Task: estimate the ωB97M-V//ωB97X-D3(BJ) result for the gas-phase ion-pair formation e⁻ + BMe3 → BMe2⁺ + CH3⁻ + e⁻ (remark: not checked against measurements).
Answer: thermochemical threshold energy at 0 K 10.30 eV